Simulation summary

1. RhCoLa2O6 [P21/c, #14]: r²SCAN+U cobalt site moment 2.61 Bohr magnetons, rhodium site moment 0.54 Bohr magnetons